Simulation summary

We ran DFT-r2SCAN on V5Cr6MoGe4 in C2 and found that its average distance between Mo and its 14 nearest neighbours is 2.717 angstrom and its average distance between V and its 14 nearest neighbours is 2.702 angstrom.
We ran DFT-r2SCAN on ordered Mo2.5W0.5Al4 in Amm2 and found that its average distance between Mo and its 14 nearest neighbours is 2.876 angstrom.